Computed values

- barium hexafluoroplatinate (BaPtF6) (R-3): r²SCAN formation energy from the elements -2.68 eV per atom
- Y3Ni2PdTl3 (P-62m): r²SCAN formation energy from the elements -0.47 eV per atom
- GdBrCl2 (P21/m): r2SCAN+rVV10 formation energy from the elements -2.50 eV per atom
- NaLaS2 (Cmmm): r²SCAN formation energy from the elements -2.11 eV per atom
- TiPt3 (Pmmn): GGA-PBE formation energy from the elements -0.82 eV per atom
- Li6CaCeN4 (P2/m): r²SCAN formation energy from the elements -0.77 eV per atom
- Mg2NiRh2Sn4 (P-3m1): r²SCAN formation energy from the elements -0.32 eV per atom
- cesium tetrachlorozincate (Cs2ZnCl4) (P21/m): r2SCAN+rVV10 formation energy from the elements -2.03 eV per atom; vs measured: Cs2ZnCl4 (Pnma): formation enthalpy -1340.5 kJ/mol (298.2 K, solution calorimetry)
- Ba3WO6 (Fm-3m): r²SCAN formation energy from the elements -2.83 eV per atom
- ZrCoP (Pnma): r²SCAN formation energy from the elements -1.14 eV per atom
- BaMn2O3 (Immm): r2SCAN+U formation energy from the elements -2.31 eV per atom
- Ba2CdB6O12 (R-3): r2SCAN+rVV10 formation energy from the elements -2.74 eV per atom
- WNiSi (Cmcm): r²SCAN formation energy from the elements -0.42 eV per atom
- Nb3Se2S4 (P-6m2): GGA-PBE formation energy from the elements -0.99 eV per atom
- CdRh2Se4 (Fd-3m): r²SCAN formation energy from the elements -0.59 eV per atom
- LiLaSn (F-43m): GGA-PBE formation energy from the elements -0.54 eV per atom
- Dy3Y2Pd2Pb (C2/m): r²SCAN formation energy from the elements -0.63 eV per atom
- NaAlSi3 (P3m1): r2SCAN+rVV10 formation energy from the elements 0.09 eV per atom
- Th2Mo (I4/mcm): r2SCAN+rVV10 formation energy from the elements 0.23 eV per atom
- sodium peroxide (Na2O2) (P63/mmc): r²SCAN formation energy from the elements -1.18 eV per atom; vs measured: Na2O2 (P-62m): formation enthalpy -510.9 kJ/mol (298 K)
- antiperovskite La3SnC: r2SCAN+rVV10 formation energy from the elements -0.63 eV per atom
- RbNi2Se2 (I4/mmm): GGA-PBE formation energy from the elements -0.51 eV per atom
- TlAl3P2Se2 (I-4m2): rev-vdW-DF2 formation energy from the elements -0.69 eV per atom
- 4H hexagonal silver: r²SCAN formation energy from the elements 0.00 eV per atom